Calculated properties

m-HfO2, Sr–F defect pair (Sr_Hf–F_i), in its lowest form at each charge by HSE06 (remark: not checked against measurements) → change in defect formation energy at -1.5% volumetric strain under hydrostatic deformation, charge state -3, Fermi level at the VBM 364 meV, change in defect formation energy at +1.5% volumetric strain under hydrostatic deformation, charge state -3, Fermi level at the VBM -308 meV, E_form(ε_biax = +2%) − E_form(ε_biax = 0), (001) plane, q = -3, EF = EV -558 meV, change in defect formation energy at -1% strain under uniaxial stress along [100], charge state -3, Fermi level at the VBM 163 meV, change in defect formation energy at +1% strain under uniaxial stress along [100], charge state -3, Fermi level at the VBM -161 meV
wurtzite GaN [P63mc], Sn on Ga's site next to interstitial F, charge +1, C1 symmetry, local vibrational mode: the 3rd highest of 3, mainly a stretch of Ga-F, in a phonon gap by r²SCAN (remark: its lab check passed, but had no case like this) → harmonic wavenumber shift Δν for ¹⁵N-for-¹⁴N substitution at one nitrogen atom 2.17 Å from the defect's fluorine -5.5 cm⁻¹
Ce-substituted Pca2₁ HfO2, 6.25% of cation sites, clamped to the polar phase's (001) plane at +3% biaxial strain, in its own lowest orientation, one quasi-random Hf30Ce2O64 cell by r²SCAN+rVV10 → mean Bader net atomic charge on cerium 2.42 e, mean Bader net atomic charge on hafnium 2.73 e, mean Bader net atomic charge on oxygen -1.36 e
cubic InP [F-43m, cubic], Ga substituting for In at the In core of a 30° Shockley partial, Burgers vector 1/6⟨112⟩, line along ⟨110⟩, glide plane (111), core structure: glide set, with its core atoms paired along the line, one defect per 16.7 Å of line by HSE06 on r²SCAN geometries (remark: the same calculation in r2SCAN missed its lab check in Si) → Eb to the dislocation (Eb > 0 attractive), EF − E_VBM = 0.83 eV 0.16 eV, Eb to the dislocation (Eb > 0 attractive), EF − E_VBM = 1.33 eV 0.14 eV
[Ru(H2PO4)(OH)3(H2O)2] (solvent: water), octahedral, triplet, ligand bound by 1 phosphoryl O, protonated at phosphoryl O ×2; ligand, in any protonation state: phosphate by ωB97M-V/SMD//B3LYP-D4 with no outer waters → Wiberg bond order from Ru to the ligand's phosphoryl O 0.41, lowest Ru–hydroxide bond order (Wiberg) 0.62, max. WBI(Ru–OH) 0.80, lowest Wiberg index between ruthenium and an aqua ligand 0.25, largest Ru–water Wiberg bond order 0.27
bimolecular oxidative-addition reaction between RhH(CO)3(g) and N2H4(g) producing RhH(NH2)2(CO)3(g) by PW6B95-D3(BJ)//ωB97X-D3(BJ) (remark: the same calculation in ωB97M-V missed its lab check on transition metals' reaction enthalpies) → reaction enthalpy ΔHr (298 K) 10.2 kJ/mol
Sn_4 cluster on β-Si3N4(10-10) with 4.5 NH2 and 4.5 NH groups per nm², lowest form found, unreacted with the surface by HSE06+D3(BJ)//r²SCAN+rVV10 (remark: the same calculation in r2SCAN+rVV10 missed its lab check; may include a change of the surface itself) → energy per atom to break the cluster up completely into isolated adatoms on the surface 1.16 eV, Eb = (E_slab + n E_atom − E_cluster/slab)/n 2.69 eV, reaction energy for dissociation into adsorbed fragments of 2 and 2 atoms 1.91 eV
the reaction Si2H6* → SiH3SiH2* + H* on Ni/Si-terminated NiSi(111) precovered with 1.9 (Cp) per nm², 1.54 nm² cell by rev-vdW-DF2 (remark: this method missed its lab check on clean surfaces' barriers; getting through the layer probably has a higher barrier) → activation barrier relative to the adsorbed reactant 0.15 eV, Ea of the reverse step, with the products adsorbed apart as the reference 1.43 eV, TS energy vs. gas-phase reactant -0.33 eV
hafnon (HfSiO4), P–Si defect pair (PSi–SiHf), charge +1, Cs symmetry, local vibrational mode: the 2nd highest of 2 by PBEsol at r²SCAN's lattice (remark: its lab check passed, but had no case like this; the structure may be metastable in r2SCAN; may lie within the host's longitudinal optical band) → ν_harm 1122 cm⁻¹
amorphous In-Ga-Zn oxide (In:Ga:Zn = 2:3:1), O atom (neighbours Ga at 1.86 Å (which has 4 O), Ga at 2.09 Å (6 O), In at 2.22 Å (5 O), In at 2.33 Å (5 O); 3.44 Å from the defect) at an O vacancy holding one H (charge -1; as H on metal; the missing O was bonded to 2 In and 2 Ga; nearest metals Ga at 1.8 Å, In at 2.4 Å, Ga at 2.5 Å, In at 3.1 Å and In at 3.3 Å) by r²SCAN (remark: not checked against measurements; a learned potential made the glass; it may ionize in a larger cell; metals trap two of the electrons, and in HSE06 such forms are almost never as stable as charge +1; without the cell's charged background, about 0.2 eV higher per unit of positive charge; with the core hole its sign may differ) → O 1s binding energy shift in the initial-state approximation, relative to the O mean in the pristine film 0.30 eV, initial-state contribution to the O 1s binding energy shift, referenced to the same atom with no defect present 0.68 eV
cubic W [Pm-3n, cubic], Rh hopping between interstitial positions by RPBE on r²SCAN geometries (remark: not checked against measurements) → highest saddle-point energy along the Rh diffusion path relative to bulk Rh 6.77 eV
gaseous TeH, name: tellurium monohydride by binary-encounter-Bethe (BEB) theory on G0W0 levels//ωB97X-D3(BJ) (remark: not checked against measurements) → electron-impact total ionization cross section (TICS) at 10 eV 0.374 Å², electron-impact total ionization cross section (TICS) at 12 eV 1.17 Å², electron-impact total ionization cross section (TICS) at 15 eV 2.42 Å², electron-impact total ionization cross section (TICS) at 20 eV 3.95 Å², electron-impact total ionization cross section (TICS) at 30 eV 5.61 Å², electron-impact total ionization cross section (TICS) at 50 eV 6.27 Å²
intermediate in the aqueous cleavage of the Si-C bond of Si(OH)2F-CH3 (a cluster model of a low-k organosilicate) by water (helped by ethylenediamine), 3 further explicit waters, etchant at 1 mol/L, associative path; at this point: adduct by B3LYP-D4/C-PCM → internuclear distance of the scissile Si–C bond to the leaving group 1.881 Å
InGaZnO4 (amorphous), one N2 molecule, at one cell's bottleneck, centred 1.98 Å from the nearest atom of the undisturbed glass, closest contact N to O 1.60 Å, at the transition state by r²SCAN+rVV10 (remark: a learned potential made the glass; bonds of the glass change; the gas reacts beyond the saddle; the gas is partly an ion, which semilocal DFT favours; a lower path may be missing) → net molecular charge (Bader) -0.42 e, bond distance within the molecule 1.167 Å, greatest distance moved by any atom of the glass 1.46 Å, ΔE_strain of the amorphous host 2.81 eV, strain energy not recovered on removing the gas 0.16 eV
non-polar orthorhombic (Pbcn) HfO2 with Ti on 6.25% of the cation sites, clamped to the polar phase's (001) plane at +1% biaxial strain, in its own lowest orientation, one quasi-random Hf30Ti2O64 cell by r²SCAN+rVV10 → mean Bader net atomic charge on titanium 2.38 e, mean Bader net atomic charge on hafnium 2.75 e, mean Bader net atomic charge on oxygen -1.36 e
initially bare TiN(100) surface with N replaced by 2 O (1.4 per nm²), recoil ejection of TiO from the surface, kick along the outward normal to the group TiO as a whole with ligands that it shared with its neighbours, which has 4 Ti-N and 4 O-Ti bonds to the surface and whose Ti lies 2.24 Å below the highest atom, 0.71 nm² cell at 0 K, one trajectory after a recoil of 12.45 eV by r²SCAN molecular dynamics → kinetic energy of the TiO centre-of-mass motion normal to the surface after 8.82 fs 10.81 eV, kinetic energy of the TiO centre-of-mass motion normal to the surface after 18.4 fs 8.44 eV, kinetic energy of the TiO centre-of-mass motion normal to the surface after 29.06 fs 5.63 eV, kinetic energy of the TiO centre-of-mass motion normal to the surface after 42.02 fs 3.49 eV, kinetic energy of the TiO centre-of-mass motion normal to the surface after 60.04 fs 2.28 eV, kinetic energy of the TiO centre-of-mass motion normal to the surface after 82.49 fs 1.23 eV
rhombohedral perovskite LaAlO3, Mn in an interstitial position (Mn_i), in the lowest form on its migration path by r²SCAN (remark: rough, as the host's stress is far from linear; a rival form or path lies close; the supercell may bias an open shell's anisotropy; not checked against measurements) → lowest diagonal component of the elastic dipole tensor in its principal axes, for charge state +2 and a Fermi level at the valence band edge (positive if it swells the crystal) 15.5 eV, intermediate principal value of the elastic dipole tensor (positive = expansive) for charge state +2, Fermi level at the VBM 17.6 eV, most positive principal value of the elastic dipole tensor for charge state +2, Fermi level pinned at the VBM (positive for an expansive defect) 35.5 eV
ordered Hf0.5Zr0.5O2 [Pc, monoclinic], N–W defect pair (NO–WHf), polar orthorhombic phase, Hf and Zr in alternate (001) planes, charge -1, spin 1, on the O site with 2 Hf and 2 Zr at a mean 2.19 Å, about C1 symmetry, nucleus: Zr with 7 O at 2.04 to 2.25 Å, 3.44 Å from the atom with the most spin by PBEsol on HSE06 geometries (remark: hardly checked against measurements for such a metal; the isotropic part lacks core polarization) → axial hyperfine parameter b of ⁹¹Zr (defined by A∥ = a + 2b) -0.23 MHz
interstitial H near the interface of Al2O3 on Si(001), 1.0 Å into the amorphous Al2O3 from interface 2, the lower (001) face of Si against Al2O3, bonded to 1 O at charge +1, bonded to 1 Si at charge -1 by TASK (remark: one site in one model; one charge is only metastable; its rebonding leaves an atom further out short of a bond; its depth differs with its charge; the same calculation in HSE06 missed its lab check) → (0/-1) charge transition level above the Si VBM -0.28 eV
S-substituted N dangling bond (three Ga back-bonds) near the SiO2/polar Al0.25Ga0.75N interface, 1.1 Å into the Al0.25Ga0.75N from interface 2, the N face, (000-1), of Al0.25Ga0.75N against SiO2 by r²SCAN (remark: one site in one model; shallow levels aren't counted; the carrier is trapped on other atoms nearby) → thermodynamically stable charge state for EF at the Al0.25Ga0.75N valence band maximum 1 e, stable charge q at the Al0.25Ga0.75N conduction-band edge Fermi level position 0.00 e
zinc blende ZnO with Se on 2.08% of the anion sites, stress-free, Zn48O47Se cell by PBEsol (remark: the same calculation in HSE06 missed its lab check) → calculated Eg (counting any defect levels) 0.54 eV
AlN:C (P63mc, [C] = 3.0×10²¹ cm⁻³, 6.25% of Al sites), periodic array of neutral dopants, at the undoped r2SCAN lattice, site symmetry m, no spin-orbit coupling by LAK on r²SCAN geometries (remark: not checked against measurements) → calculated forbidden energy gap of the dopant-free host 5.365 eV
unmodified RuAl (110) surface, ordered monolayer of the phosphonic acid C6H7O3P (R-PO(OH)2 → RPO3* + H2, R = phenyl), 3.19 molecules per nm², 2 per cell by rev-vdW-DF2 (remark: this kind of calculation missed its lab check; r2SCAN+rVV10's magnetism here may be an artefact; such changes were mostly too negative; the molecules pull a cation off the surface, and may etch it) → overlayer-induced change in work function ΔW -1.55 eV
pristine tantalum (110) substrate, surface Ta atom (bonded to H and 10 Ta, and to C and N of the adsorbate; 0.1 Å above the adsorbate-free surface's top heavy atom) beside reacted SiMe2(NMe2)2 (split into C4H12NSi (on Ta), C2H5N (on Ta) and H (on Ta)), coverage 0.81 per nm² by r²SCAN ΔSCF on r²SCAN+rVV10 geometries (remark: its lab check passed, but had no case like this; other products may be lower) → Ta 4f7/2 BE (vs. EF, one-point calibration to experiment) 22.20 eV, Ta 4f7/2 core-level shift with respect to the substrate line 0.63 eV, Ta 4f7/2 BE shift from the substrate line (initial-state part only) 0.69 eV, final-state contribution to the Ta 4f7/2 core-level shift relative to the substrate peak -0.06 eV
BN [F-43m], Ni on B's site, charge +1, spin 1, about Cs symmetry, nucleus: Ni with 4 N at 1.77 Å, part of the defect and with the most spin by DD-PBE0 on HSE06 geometries → atomic spin population (Voronoi partitioning) 1.317 electrons
IrSi [Pnma], I migration by the interstitial mechanism, at rest I takes a site of Si and pushes that atom out, in the fastest direction, along [001], under 1 bar of I2, as if the solution stayed dilute and no compound formed by r²SCAN+rVV10 + harmonic transition-state theory on rescaled r²SCAN geometries and vibrations (remark: not checked against measurements; the lowest interstitial has a host atom off its site, which may take a high barrier to reach; the small cell strains the interstitial, raising its energy; the small cell strains the saddle, raising its energy; one saddle of the network is mostly a move of host atoms, with an assumed prefactor; a lower path may have been missed; reaching this path from the most stable site may cost more) → log₁₀ of the permeability Φ (atoms m⁻¹ s⁻¹) at 100 °C -101.6, log₁₀ of the permeability Φ (atoms m⁻¹ s⁻¹) at 400 °C -48.7, log₁₀ of the permeability Φ (atoms m⁻¹ s⁻¹) at 800 °C -24.1
cubic ordered ZnSe0.25S0.75 [P-43m, cubic], Cr in an interstitial position (Cr_i), an ordered alloy by DD-RSH-CAM (remark: this charge state isn't settled) → dNN(Cr–Se) at q = +2 2.62 Å, dNN(Cr–S) at q = +1 2.42 Å, dNN(Cr–S) at q = -1 2.45 Å
amorphous oxide with a metal composition of In:Ga:Zn = 1:3:6, Zn atom (bonded to 3 O and 1 H; to 4 O without the defect; 1.66 Å from the defect) at an O vacancy holding one H (charge -1; as H on metal; the missing O was bonded to 1 In, 1 Ga and 2 Zn; nearest metals Zn at 1.9 Å, Zn at 2.0 Å, Ga at 2.0 Å, In at 2.2 Å and Zn at 2.8 Å) by r²SCAN (remark: such values missed their lab check; a learned potential made the glass; it may ionize in a larger cell; metals trap two of the electrons, and in HSE06 such forms are almost never as stable as charge +1) → ⁶⁷Zn quadrupole coupling constant (C_Q) -23.6 MHz, EFG asymmetry parameter η 0.32
WBr5* → WBr4* + Br* on tetragonal WSi2(112), Si-terminated, 4.8 CH3 nm⁻² precoverage, 1.24 nm² cell by optB88-vdW//rev-vdW-DF2 (remark: the same calculation in rev-vdW-DF2 missed its lab check on clean surfaces' barriers; the surface itself rearranges; the layer rearranges into a higher form than its reference, and a lower one may exist) → activation barrier relative to the adsorbed reactant 0.22 eV, ΔETS relative to the clean surface (gas-phase reference for both) 2.74 eV
In-Zn-O in the amorphous phase (In:Zn at. ratio 5:1), O atom (bonded to 4 In at 2.08 to 2.25 Å), defect-free, quenched sample 4 by HSE06 on r²SCAN geometries (remark: such values missed their lab check; a learned potential made the glass) → nuclear quadrupole coupling constant C_Q of ¹⁷O 2.39 MHz
TiSi2 [P6222], C40 structure, in tension along [0001], other stresses relaxed by r²SCAN (remark: past the first instability in r2SCAN) → transverse strain ε⊥ orthogonal to [2-1-10] and the load under an applied tensile strain of 12.5% -0.8 %, transverse strain ε⊥ orthogonal to [2-1-10] and the load under an applied tensile strain of 15% -0.9 %, transverse strain ε⊥ orthogonal to [2-1-10] and the load under an applied tensile strain of 17.5% -1.0 %, transverse strain ε⊥ orthogonal to [2-1-10] and the load under an applied tensile strain of 20% -1.3 %, transverse strain ε⊥ orthogonal to [2-1-10] and the load under an applied tensile strain of 22.5% -1.5 %, transverse strain ε⊥ orthogonal to [2-1-10] and the load under an applied tensile strain of 25% -1.8 %
cubic AlAs [F-43m, cubic], knocked-on arsenic atom, bonded to 4 Al, 144-atom cell at 0 K, kicked about 3° off [-1-1-1], 3° from pointing at a bonded neighbour, on a line that passes 0.1 Å from the Al atom 2.5 Å ahead, one trajectory after a recoil of 11.9 eV by r²SCAN molecular dynamics → kinetic energy of the primary knock-on atom at 61.25 fs 0.04 eV, kinetic energy of the primary knock-on atom at 92.46 fs 0.10 eV, kinetic energy of the primary knock-on atom at 136.29 fs 0.79 eV, kinetic energy of the primary knock-on atom at 204.46 fs 0.18 eV, kinetic energy of the primary knock-on atom at 301.86 fs 0.04 eV, kinetic energy of the primary knock-on atom at 452.82 fs 0.02 eV